DFT results

When Fe9Ge (C2/m) is calculated with DFT-r2SCAN, the calculated band gap Eg is 0.00 eV. When monoclinic PdTeO3 (P2_1/m) (+1% biaxial strain in the (001) plane) is calculated with r²SCAN+rVV10 (remark: without LO-TO splitting), the highest phonon wavenumber at q = 0 (without LO–TO splitting) is 705 cm⁻¹.